{"formula": "α-cristobalite SiO2(101) with 4.9 single silanols per nm²", "case": "reaction O-ZrI3* + H2O → O-ZrI2(OH)* + HI (co-reactant's ligand exchange; following O-H* + ZrI4 → O-ZrI3* + HI; the grafted Zr is bonded to one O and one OH of the surface), 1.63 nm² cell", "xc": "r²SCAN+rVV10", "newly formed Zr–O bond distance in the final state [Å]": 1.99, "newly formed H–O bond distance in the final state [Å]": 0.98}